First-principles data

* Si(OEt)4 adsorbed on bare wurtzite ZnO(10-10), molecularly adsorbed at 0.54 per nm²: r²SCAN+rVV10 shortest bond from adsorbate O to surface Zn 1.93 angstrom, shortest bond from adsorbate Si to surface O 1.70 angstrom, largest Δd(Si-O) on adsorption 0.219 angstrom, largest Δd(C-O) on adsorption 0.015 angstrom, largest Δd(C-H) on adsorption 0.011 angstrom
* zinc-blende GaAs, complex of a missing Ga atom and a Sn dopant on a Ga site (VGa–SnGa), charge 0, spin 1, about Cs symmetry, nucleus: Ga with 4 As at 2.44 to 2.47 Å, 2.44 Å from the atom with the most spin: DD-PBE0 on HSE06 geometries (remark: probably depends on the cell's size) N↑ − N↓ in the atom's Voronoi cell 0.009 electrons
* reaction SiF* → F* + Si* on Si-terminated NbSi2(10-12) precovered with 13.7 Si per nm², 1.53 nm² surface supercell: optB88-vdW//rev-vdW-DF2 (remark: the same calculation in rev-vdW-DF2 missed its lab check on clean surfaces' barriers; the surface itself rearranges; the layer has a lower arrangement that the search missed) activation energy (Ea) relative to the adsorbed reactant state 0.55 eV, reverse barrier referenced to the products adsorbed separately 1.12 eV
* A-type La₂O₃, complex of a missing La atom and a N dopant on an O site (VLa–NO), charge +4, at a 4-fold site of O, C1 symmetry, local vibrational mode: the 2nd highest of 6: r²SCAN fraction of the mode's kinetic energy localized on the defect's N atom 0.69, proportion of the vibrational mode's kinetic energy carried by an O neighbour 1.24 Å away from the N of the defect (greater share of 2 such neighbours) 0.11, kinetic energy distribution (KED) fraction for the more weakly contributing of 2 O atoms located 1.24 Å from the defect N 0.10, modal KE fraction (O neighbour, 1.28 Å from defect N) 0.09, polar angle θ of the displacement relative to c (defect N) 35 deg
* 4H-SiC, complex of a Mg dopant on a Si site and a B dopant on a C site (MgSi–BC), C_h plus Si_h, net spin 0 μB at charge +3, 1 μB at charge +2, metastable at charge +2: HSE (remark: it has rearranged away from the named sites; the same atoms are lower as another defect; one charge is never the lowest (negative U); from an extrapolated curve; such barriers missed their lab check, and real ones can be far lower) classical electron capture barrier at charge +3 from the configuration coordinate diagram 1.06 eV
* amorphous-phase GeS₂, one CO2 molecule: r²SCAN on r²SCAN+rVV10 geometries (remark: not checked against measurements; a learned potential made the glass; in some cells a structure isn't fully relaxed) incorporation energy at the lowest-energy site (relative to the isolated gas species, negative if bound, median of 5 supercells) -0.12 eV
* clean β-Si₃N₄(101̄0) slab, C atom (bonded to 3 H and C) of intact adsorbed EtOH, at a coverage of 0.76/nm²: HSE06 ΔSCF on r²SCAN+rVV10 geometries (remark: not checked against measurements; a bond of the surface opens) core-level shift of C 1s with respect to the C bonded to 3 H and C in gaseous ethanol 0.56 eV
* zinc-blende InSb (F-43m), Pb on In's site: HSE (remark: this method missed its lab check) most positive stable charge 1 e, lower end of the stable charge-state range 0.00 e
* rhombohedral MoS₂, Be dopant on a Mo site (BeMo): DD-RSH-CAM (remark: a further charge may be stable) most positive stable charge 0.00 e
* cubic GaSb (F4̄3m), struck Sb lattice atom, 144-atom cell, T = 0 K, struck atom bound to 4 Ga atoms, initial momentum tilted about 3° from [111] and 68° from the direction of a bonding partner, Ga atom 4.5 Å forward along the recoil axis at a lateral offset of 2.3 Å: r²SCAN molecular dynamics (remark: not checked against measurements; may depend on what counts as a vacant site) Ed (Frenkel defect, not necessarily of the primary knock-on atom) 13.7 eV
* amorphous mixed oxide of indium, gallium and zinc in the atomic proportions 10:1:1, O atom (bonded to 3 In; 3.51 Å from the defect) at interstitial H (charge +1; as a hydroxyl; nearest metals Zn at 2.5 Å, In at 2.8 Å, In at 2.9 Å, In at 2.9 Å and In at 3.0 Å): r²SCAN (remark: not checked against measurements; a learned potential made the glass; without the cell's charged background, about 0.2 eV higher per unit of positive charge; with the core hole its sign may differ) O 1s binding energy shift in the initial-state approximation, relative to the O mean in the pristine film -0.20 eV, initial-state ΔBE(O 1s) vs. the same atom without the defect 0.03 eV
* B1 MgO, complex of a B dopant on a Mg site and an Al dopant on a Mg site (BMg–AlMg), charge +1, spin 1/2, about Cs symmetry, nucleus: Al with 6 O at 1.91 to 2.07 Å, part of the defect, 3.5 Å from the atom with the most spin: DD-PBE0 on HSE06 geometries N↑ − N↓ in the atom's Voronoi cell -0.001 electrons
* amorphous mixed oxide of indium, gallium and zinc in the atomic proportions 5:1:3, Zn atom (neighbours O at 1.99, 2.07, 2.21 and 2.22 Å; H at 1.67 Å; nearest metal Zn at 3.06 Å; 1.67 Å from the defect) at an O vacancy holding one H (charge -1; as H on metal; the missing O was bonded to 2 In, 1 Ga and 1 Zn; nearest metals Ga at 1.8 Å, In at 2.1 Å, In at 2.2 Å, Zn at 2.2 Å and In at 3.5 Å): r²SCAN ΔSCF (remark: not checked against measurements; a learned potential made the glass; it may ionize in a larger cell; metals trap two of the electrons, and in HSE06 such forms are almost never as stable as charge +1; without the cell's charged background, about 0.2 eV higher per unit of positive charge) Zn 2p BE shift vs. mean Zn BE of the defect-free film -0.32 eV
* a-SiO₂ terminated by OH at an areal density of 4.1 nm⁻², band of the O-H stretch of weakly hydrogen-bonded OH bonded to Si (one mode per cell) at the reacting site before the step O-H* + O-HfI3* → (O)2HfI2* + HI (earlier: HfI4 binds at O-H and loses I as HI), 1.5 nm² supercell: r²SCAN+rVV10 (remark: one small patch, and a learned potential made the glass) mean bond length ⟨r⟩ of the stretching bonds 0.969 angstrom, longitudinal Cartesian force constant between the bonded atoms 45.7 eV/Å², dHB(H···I) 2.75 angstrom
* reaction WOCl4(g) + 3 HCOOH(g) → W(s) + 3 CO2(g) + 4 HCl(g) + H2O(g): r²SCAN+rVV10//rev-vdW-DF2 (remark: this method missed its lab check, putting depositions too far uphill) reaction energy (electronic) 1.42 eV, free energy of reaction, ΔGr, at 200 °C and a partial pressure of 1 bar for each gas -1.36 eV, free energy of reaction, ΔGr, at 300 °C and a partial pressure of 1 bar for each gas -1.86 eV, free energy of reaction, ΔGr, at 400 °C and a partial pressure of 1 bar for each gas -2.36 eV
* bare TiN film surface, (100) orientation, reaction W(NtBu)2(NMe2)2 → W(NtBu)2(NMe2)* + NMe2* (dissociative adsorption), surface cell area 1.16 nm²: r²SCAN+rVV10 (remark: crowded by its periodic images) d(W–N) at the TS (bond cleaved) 3.35 angstrom, lower bound on the magnitude of the imaginary frequency at the transition state 182 cm⁻¹
* c-Si, complex of interstitial vanadium and a substitutional Au dopant, charge +1, spin 1/2, about C2v symmetry, nucleus: Si with 3 Si at 2.35 to 2.39 Å, 1 V at 2.43 Å and 1 Au at 2.46 Å, 2.43 Å from the atom with the most spin, mean of 2 alike: DD-PBE0 on HSE06 geometries (remark: the ground state is unsure; may be spin-contaminated) N↑ − N↓ in the atom's Voronoi cell -0.084 electrons
* bilayer of α-In2Se3-type Al2Te3 (fourfold side down) in AbBcA BaAcB stacking, anion positions in capital letters, lowest atomic plane first: HSE06 on r²SCAN+rVV10 geometries (remark: not checked against measurements; rough, as the gap is nearly or fully closed) computed electronic band gap 0.08 eV
* hexagonal Re (P6₃/mmc), free-standing [21̄1̄0] NW (diameter 0.64 nm), 6-atom repeat unit, axial transport at 300 K: RPBE on rescaled r²SCAN geometries (remark: not checked against measurements) ballistic conductance at E − EF = -0.2 eV 5.19 G₀, ballistic conductance at E − EF = -0.1 eV 5.02 G₀, ballistic conductance at E − EF = +0.1 eV 5.42 G₀, ballistic conductance at E − EF = +0.2 eV 5.06 G₀
* [Sc(C₃H₂O₄)(OH)(H₂O)₄] in aqueous solution, pentagonal bipyramidal, singlet, ligand bound by 2 carboxyl O; ligand, in any protonation state: malonate: B3LYP-D4/C-PCM with no outer waters Sc–O(carboxyl) distance 2.132 angstrom, d(Sc–OH) 1.954 angstrom, shortest Sc–O(aqua) bond length 2.264 angstrom, maximum Sc–O distance to coordinated water 2.343 angstrom
* ferroelectric orthorhombic HfO₂, complex of a missing O atom and an Al dopant on a Hf site (VO–AlHf), charge 0, spin 1/2, on the O site with 4 Hf at a mean 2.18 Å, about C1 symmetry, nucleus: Hf with 6 O at 2.03 to 2.25 Å, 3.42 Å from the atom with the most spin: DD-PBE0 on HSE06 geometries (remark: the electron may be partly the host's own) N↑ − N↓ in the atom's Voronoi cell 0.143 electrons
* gas-phase ion-pair formation e⁻ + SiEt(NMe2) → SiEt⁻ + NMe2⁺ (rearranged) + e⁻: ωB97M-V//ωB97X-D3(BJ) (remark: not checked against measurements) thermochemical threshold at 0 K 9.03 eV
* α-Al₂O₃, interstitial Pt (Ptᵢ), μ_tot(q = +1) = 1 μB, μ_tot(q = 0) = 0 μB: HSE (remark: one vibration describes it poorly; such barriers missed their lab check, and real ones can be far lower) Marcus-theory energy barrier to electron capture, initial charge +1 0.60 eV, Eb,p (classical, CC diagram, q = 0 before capture) 2.16 eV, Marcus barrier for valence-band hole capture by the 0 charge state 0.52 eV
* cubic Au (Fm3̄m), substitutional Os dopant (OsAu): r²SCAN (remark: not checked against measurements) solution energy of Os relative to bulk Os 2.59 eV
* product complex for the gas-phase ligand-exchange reaction PtF₆ + SiH₂Cl₂ → PtHF₅ + SiHCl₂F, spin multiplicity 3: PW6B95-D3(BJ)//ωB97X-D3(BJ) (remark: not checked against measurements; strong spin-orbit coupling is left out) 298 K enthalpy referenced to the isolated reactants -236.0 kJ mol⁻¹
* the gas-phase protolysis Nb(CH3)3Cl2 + HI → Nb(CH3)3ClI + HCl: ωB97M-V//ωB97X-D3(BJ) (remark: this method missed its lab check on activation energies) enthalpy of activation at 298 K (singlet pathway, from separated reactants) 55.7 kJ mol⁻¹
* a free-standing (001) film of 6 cation layers cut from polar orthorhombic (Pca21) ZrO2, polar axis c, 1×2 cell, with 2 × (OH⁻ added on the positive face and H⁺ added on the negative face), doped with 1 N for O and 1 F for O per 53 Å² cell, dopants in the outermost cation layer at the polarization's positive face: one-shot HSE06 on r²SCAN+rVV10 orbitals and geometries (remark: the same calculation in r2SCAN+rVV10 missed its lab check; includes a lasting rearrangement of the host) segregation energy relative to the middle of the film (negative if favorable) -1.423 eV per N
* perovskite SrZrO3 with 2 Na for Sr and 1 O vacancy in 8 formula units, lowest arrangement found, stress-free, space group Pm, pseudocubic axes a ≤ b ≤ c, single domain at 0 K and fixed strain: r²SCAN+rVV10 with PBEsol's Born charges and ε∞ (remark: this method missed its lab check; the cell is polar, so this may be a frozen ferroelectric's response; its force constants are noisier than usual) lowest principal static k-value 26.2, median eigenvalue of the static permittivity tensor εs 32.4, largest principal static dielectric constant 32.7
* diamond-cubic Ge, complex of a substitutional Sn dopant and a substitutional N dopant (SnGe–NGe), μ_tot(q = +1) = 0 μB, μ_tot(q = 0) = 1 μB: HSE (remark: such values missed their lab check) reorganisation energy λ for q = +1, starting at the q = 0 equilibrium geometry 0.03 eV, dimensionless Huang–Rhys coupling constant S for the defect relaxing in charge state +1 from its charge 0 geometry 1.8, effective mode energy in charge state +1, one-dimensional +1/0 configuration coordinate 18 meV, reorganisation energy λ for q = 0, starting at the q = +1 equilibrium geometry 0.03 eV, dimensionless Huang–Rhys coupling constant S for the defect relaxing in charge state 0 from its charge +1 geometry 1.8, effective mode energy in charge state 0, one-dimensional +1/0 configuration coordinate 18 meV
* orthorhombic Si₂N₂O (Cmc2₁), Bi dopant on a Si site (BiSi), lowest-energy structure taken separately for each charge: r²SCAN (remark: not checked against measurements) charge-state +1 relaxation volume, Fermi level pinned to the valence band edge 9.0 Å³, relaxation volume for q = +1, EF at the CBM 19.7 Å³, change in formation energy per unit tensile biaxial strain in the (001) plane for charge state +1 with the Fermi level at the valence band maximum -131 meV/%, strain derivative of the defect formation energy under uniaxial tension along [100], charge state +1, Fermi level at the VBM -63 meV/%
* bare (110)-oriented molybdenum surface, C atom (bonded to 3 H and Zn, and to Mo of the surface) of intact adsorbed ZnMe2, at a coverage of 0.89/nm²: PBEsol ΔSCF on r²SCAN+rVV10 geometries (remark: its lab check passed, but had no case like this; at best metastable, as a reacted form is lower) C 1s core-level binding energy (CLBE, Fermi-level reference, aligned to one measured peak) 283.37 eV
* tetragonal Nb₄N₃ (I4/mmm), interstitial Na (Naᵢ) diffusion: r²SCAN (remark: not checked against measurements) Em in the (001) plane 2.27 eV, upper bound on the migration barrier for three-dimensional diffusion 3.07 eV, dissolution energy of Na at the rate-limiting saddle point (reference: bulk sodium) 9.78 eV